At the ωB97M-V//r2SCAN+rVV10 level, aniline adsorbed on bare GaN(10-10) (molecular adsorption, coverage 1.01 nm⁻²) (remark: not checked against measurements) shows an E_ads (negative for stable adsorption) of -2.13 eV.